Within PBEsol, Ti2WPt3 (space group P3m1) (under 3 GPa pressure) is found to have a spin polarisation near the Fermi level of -0.14 % and a largest local magnetic moment (spin contribution) of 0.202 μ_B. FeRh4AuGa2 (space group P4/mmm) (under biaxial strain of +3% in the (001) plane, other dimensions fixed) was studied in LDA, where its DOS within ~0.2 eV of EF equals 0.747 states/eV per atom, its spin polarisation near the Fermi level equals -1.69 %, its largest local magnetic moment (spin contribution) equals 3.092 μ_B, its E_MCA (positive: easy axis, negative: easy plane) equals 0.078 meV atom⁻¹, its MAE density (easy axis if positive) equals 0.876 MJ/m³ and its M_orb for the most magnetic atomic species equals 0.076 μ_B.